Calculated properties

1. hexagonal ordered Zr0.5Ti0.5B2 (space group #191), (11-20) facet, 9.3 Å film: r²SCAN density of states within about 0.2 eV of the Fermi level 0.433 states/eV per atom
2. tetragonal intermetallic FeCo4Ga5 (space group #123): HSE (remark: doubtful: the run may have ended in a false, metastable or unconverged electronic or spin state) density of states within about 0.2 eV of the Fermi level 0.224 states/eV per atom, spin polarisation near the Fermi level -3.37 %, largest spin moment on one atom 0.961 μB
3. tetragonal YMnFeSi2 (yttrium manganese iron silicide) (space group #119): r²SCAN density of states within about 0.2 eV of the Fermi level 0.337 states/eV per atom, spin polarisation near the Fermi level 0.25 %, largest spin moment on one atom 2.828 μB
4. Co2PtNi4 (space group Imm2), (100) surface, 3.8 Å film: WC density of states within about 0.2 eV of the Fermi level 1.451 states/eV per atom, spin polarisation near the Fermi level -75.27 %, largest spin moment on one atom 2.024 μB
5. tetragonal intermetallic CaIrGa3 (space group #107), (100) facet, 4.2 Å film: r²SCAN density of states within about 0.2 eV of the Fermi level 0.595 states/eV per atom
6. tetragonal intermetallic Ga6Sn (space group #125), (101) facet, 9.4 Å film: r²SCAN density of states within about 0.2 eV of the Fermi level 0.408 states/eV per atom
7. hexagonal MnCoGe (manganese cobalt germanide) (space group #189): GGA-PBEsol density of states within about 0.2 eV of the Fermi level 0.596 states/eV per atom, spin polarisation near the Fermi level -22.68 %, shear modulus (Hill average) 62.88 GPa, Young's modulus (Hill average) 168.1 GPa, elastic constant C11 241.0 GPa, elastic constant C12 107.4 GPa
8. RuNiCu2 (space group R3m), (11-20) surface, 5.1 Å film: HSE03 (remark: doubtful: the cells may be in different spin or electronic states, so their differences needn't come from the stated change) density of states within about 0.2 eV of the Fermi level 0.518 states/eV per atom
9. Ti4Ga5Sn (space group P4/m), (110) surface, 17.9 Å film: HSEsol density of states within about 0.2 eV of the Fermi level 0.428 states/eV per atom
10. cubic V (vanadium) (space group #223), (001) facet, 4.1 Å film: r2SCAN+D3(BJ)-ATM density of states within about 0.2 eV of the Fermi level 1.721 states/eV per atom
11. intermetallic IrCu, (100) surface slab, about 11 Å thick ({111} on the underlying cubic axes), with Ag for the outermost Cu: r²SCAN density of states within about 0.2 eV of the Fermi level 1.163 states/eV per atom
12. tetragonal intermetallic TaNbCrRu (space group #99), (110) facet, 8.7 Å film: GGA-PBEsol density of states within about 0.2 eV of the Fermi level 1.063 states/eV per atom
13. cubic intermetallic PtZnIn (space group #216), (110) facet, 10.9 Å film: HSE12s+SOC (remark: doubtful: the k-mesh, or the interpolation on it, may be too coarse) density of states within about 0.2 eV of the Fermi level 0.389 states/eV per atom
14. CaAu2Si2 (calcium gold silicide), (100) surface slab, about 11 Å thick, with Ag for the outermost Au: OFR2 density of states within about 0.2 eV of the Fermi level 0.385 states/eV per atom
15. AuCuSn2 (space group P-3m1), (10-10) surface, 7.3 Å film: GGA-PBEsol density of states within about 0.2 eV of the Fermi level 0.517 states/eV per atom
16. monoclinic Mg2Y6C (magnesium yttrium carbide) (space group #12), (110) facet, 11.4 Å film: v2-sregTM density of states within about 0.2 eV of the Fermi level 1.624 states/eV per atom
17. orthorhombic Zr3RhN (zirconium rhodium nitride) (space group #63): MGGAC density of states within about 0.2 eV of the Fermi level 0.522 states/eV per atom
18. hexagonal intermetallic Co4PdNi (space group #187), (11-20) facet, 3.8 Å film: PBEsol+SOC density of states within about 0.2 eV of the Fermi level 1.347 states/eV per atom, largest spin moment on one atom 1.941 μB, largest orbital moment on one atom, in size 0.096 μB
19. tetragonal BrCa2FeO3 (space group #129), free-standing 2D crystal, 1 layer: rVV10 (remark: not the ground state) density of states within about 0.2 eV of the Fermi level 0.463 states/eV per atom, spin polarisation near the Fermi level -77.91 %, largest spin moment on one atom 3.302 μB
20. tetragonal intermetallic CaRuSn (space group #129), (100) facet, 6.8 Å film: DFT-LDA density of states within about 0.2 eV of the Fermi level 0.757 states/eV per atom
21. monoclinic intermetallic La2PdIn2 (space group #12), (010) facet, 4.0 Å film: r²SCAN density of states within about 0.2 eV of the Fermi level 0.978 states/eV per atom
22. tetragonal V2CoNi2Si4 (vanadium cobalt nickel silicide) (space group #107), (100) facet, 5.7 Å film: HSE density of states within about 0.2 eV of the Fermi level 0.287 states/eV per atom
23. tetragonal intermetallic CrNi4 (space group #87), (001) facet, 3.4 Å film: GGA-PBEsol density of states within about 0.2 eV of the Fermi level 1.590 states/eV per atom, spin polarisation near the Fermi level 47.14 %, largest spin moment on one atom 2.887 μB
24. tetragonal Ge2NbSi4W2 (space group #107): r²SCAN density of states within about 0.2 eV of the Fermi level 0.216 states/eV per atom
25. tetragonal La2Mg2NSb2 (space group #139), (100) facet, 9.1 Å film: GGA-PBEsol density of states within about 0.2 eV of the Fermi level 0.453 states/eV per atom
26. VTlF2 (vanadium thallium fluoride), (11-20) surface slab, about 10 Å thick (on the ordered crystal's own axes), with Al for the outermost Tl: GGA-PBEsol (remark: doubtful) density of states within about 0.2 eV of the Fermi level 0.300 states/eV per atom, spin polarisation near the Fermi level 50.09 %
27. triclinic Ni2SeTe2 (space group #2), (100) facet, 10.9 Å film: BLYP density of states within about 0.2 eV of the Fermi level 0.626 states/eV per atom
28. Sr2MgZn (space group P4/mmm): HSE density of states within about 0.2 eV of the Fermi level 0.672 states/eV per atom, mean Fermi velocity 5.062 10⁵ m/s
29. orthorhombic BaCoSi2 (barium cobalt silicide) (space group #59), (100) facet, 5.8 Å film: r2SCAN+rVV10 density of states within about 0.2 eV of the Fermi level 0.737 states/eV per atom
30. monoclinic Ti3Te4 (titanium telluride) (space group #12): GGA-PBEsol density of states within about 0.2 eV of the Fermi level 0.829 states/eV per atom
31. tetragonal intermetallic Y5Cu4Al (space group #123), (110) facet, 4.9 Å film: HSE density of states within about 0.2 eV of the Fermi level 0.902 states/eV per atom
32. SrAuCuSi2 (space group I-4m2), (100) surface, 8.5 Å film: GGA-PBEsol density of states within about 0.2 eV of the Fermi level 0.371 states/eV per atom